Calculated properties

orthorhombic Be3AsP (space group I212121, No. 24); r²SCAN+rVV10; total magnetic moment per atom 0.0 Bohr magnetons per atom
C15 Laves phase BaPd2 (space group Fd-3m); r2SCAN; total magnetic moment per atom 0.0 Bohr magnetons per atom
orthorhombic BaSn2Bi (space group Cmcm, No. 63); r2SCAN; total magnetic moment per atom 0.0 Bohr magnetons per atom
trigonal Ca4Hf5N8 (space group P-3m1, No. 164); r²SCAN+rVV10; total magnetic moment per atom 0.0 Bohr magnetons per atom
rhombohedral Sm2CuCoO6 (space group R-3, No. 148); r2SCAN (remark: 4f moments left out); total magnetic moment per atom 0.2 Bohr magnetons per atom
tetragonal SrPt2Zn2 (space group I4/mmm, No. 139); r2SCAN; total magnetic moment per atom 0.0 Bohr magnetons per atom
Hg2AsOF5 (space group Pm); r²SCAN+D4; total magnetic moment per atom 0.0 Bohr magnetons per atom
rhombohedral Bi2MgI2 (space group R-3m, No. 166); rev-vdW-DF2; total magnetic moment per atom 0.0 Bohr magnetons per atom
monoclinic Li3MoF6 (space group P21/c, No. 14); r²SCAN+U (remark: the magnetic order is undecided); total magnetic moment per atom 0.3 Bohr magnetons per atom
trigonal LaGeAsO6 (space group P312, No. 149); r2SCAN; total magnetic moment per atom 0.0 Bohr magnetons per atom
hexagonal WAl5 (space group P6322, No. 182); r2SCAN; total magnetic moment per atom 0.0 Bohr magnetons per atom
monoclinic ordered Rb0.5K0.5IO2F2 (space group P21, No. 4); r²SCAN+rVV10; total magnetic moment per atom 0.0 Bohr magnetons per atom